Crystal; Symmetry; System; Functional; Remark; Result
A-lanthanum oxide; -; Li_i^{0}, biaxially strained by +1% in the (0001) plane, cell of 30 atoms; PBE; -; calculated occupied-unoccupied gap 0.000 eV
Sb2TeSe; P3m1; -; PBE+D3(BJ); -; calculated occupied-unoccupied gap 0.130 eV
LuYTa2O8; C2; N substituting for O (site 1 of 4), 12.5% N; PBE0; -; "calculated occupied-unoccupied gap 2.942 eV; cell spin magnetic moment 1 μ_B; largest local magnetic moment (spin contribution) 0.610 μ_B"
SnSi2O6; #5; v_Sn^{0}, supercell size: 36 atoms; HSE06@PBE; -; "calculated occupied-unoccupied gap 2.697 eV; cell spin magnetic moment 4 μ_B; largest local magnetic moment (spin contribution) 0.482 μ_B"
InSb3S6; #8; S_Sb^{0} (site 2 of 3), supercell size: 30 atoms; PBE+D4; -; calculated occupied-unoccupied gap 0.000 eV
NbTaO5; #25; N_O (site 3 of 6), 10% N doping; HSE06; -; "calculated occupied-unoccupied gap 0.000 eV; cell spin magnetic moment 1 μ_B; largest local magnetic moment (spin contribution) 0.648 μ_B"
In2CTe; #160; -; PBE+D3; -; calculated occupied-unoccupied gap 0.000 eV
Ga2In2PAs3; #160; Hg_In (next to 3 As and 1 P), sublattice concentration 1/8; r²SCAN+D3(BJ); doubtful: the moment doesn't fit the electron count, so bands are partly filled on this k-mesh; calculated occupied-unoccupied gap 0.000 eV
GaIn3Se2S2; #156; Al_Ga, doped at 1 in 4, biaxially strained by -3% in the (0001) plane; HSE06@PBE; -; calculated occupied-unoccupied gap 1.971 eV
SnAg2BaSe4; #23; -; SCAN; -; calculated occupied-unoccupied gap 0.408 eV
In3Ga3PAs5; R3; -; RPBE; -; calculated occupied-unoccupied gap 0.000 eV
γ-stannous fluoride; #92; In_Sn, 12.5% In doping; PBE0@PBE; -; "calculated occupied-unoccupied gap 2.033 eV; cell spin magnetic moment 1 μ_B; largest local magnetic moment (spin contribution) 0.296 μ_B"
SnSi3CGe3; Cm; -; LDA; -; calculated occupied-unoccupied gap 0.147 eV
ordered In0.5Ga0.5S; #186; Pb_Ga, 25% Pb doping; r²SCAN+rVV10; -; calculated occupied-unoccupied gap 0.000 eV
HfSnS4; P-3m1; N substituting for S (next to 3 Hf), 1 in 16; PBE0; -; calculated occupied-unoccupied gap 0.000 eV
Al2In4As3Sb3; #156; Sb_In^{0} (site 1 of 4), supercell size: 36 atoms; HSEsol; doubtful: the step to a band edge, which was taken from another method's bands, may not hold here; calculated occupied-unoccupied gap 0.000 eV
germanium nitride (Ge3N4); #220; O_N, sublattice concentration 1/16; PBEsol; -; calculated occupied-unoccupied gap 0.000 eV
ordered In0.375Ga0.625N; #156; In_Ga^{0} (site 5 of 5), supercell size: 48 atoms; WC; -; calculated occupied-unoccupied gap 0.166 eV
R8 Si; R-3; neutral H interstitial, 32-atom cell; WC; -; calculated occupied-unoccupied gap 0.000 eV
Sr3Mg5AlSb6; C2/m; close pair; HSE06; -; "calculated occupied-unoccupied gap 0.000 eV; largest local magnetic moment (spin contribution) 0.000 μ_B"
CuAu-I ordered InGaAs2; P-4m2; Ge substituting for As, 12.5% Ge; vdW-DF; -; calculated occupied-unoccupied gap 0.000 eV
SnSi2Ge3; #119; v_Si^{0}, supercell size: 30 atoms; r2SCAN; -; calculated occupied-unoccupied gap 0.000 eV
selenium (Se); #152; Cl_Se, 3.7% Cl doping; LDA; -; calculated occupied-unoccupied gap 0.000 eV
zinc blende indium arsenide; #216; In_As^{0}, supercell size: 32 atoms; PBE; doubtful: the moment doesn't fit the electron count, so bands are partly filled on this k-mesh; calculated occupied-unoccupied gap 0.000 eV